Calculated properties

According to r2SCAN+rVV10, the reaction SiH3Cl(g) → SiH3* + Cl* (dissociative adsorption) at the two atoms of one dimer (bare Si and bare Si) on Cl-terminated Si(001)-2×1 (except at the reaction site) (2.36 nm² cell) (remark: so low a frequency is only rough) has a lower bound on the transition state's imaginary frequency of 177 cm-1.
At the r2SCAN+rVV10 level, the reaction O-Hf(NEt2)3* + H2O → O-Hf(NEt2)2(OH)* + HNEt2 (co-reactant's ligand exchange; following O-H* + Hf(NEt2)4 → O-Hf(NEt2)3* + HNEt2; the grafted Hf is bonded to one O and one OH of the surface) on low-cristobalite SiO2(101) with 4.9 single silanol groups per square nanometre (1.63 nm² cell) shows a lower bound on the transition state's imaginary frequency of 27 cm-1.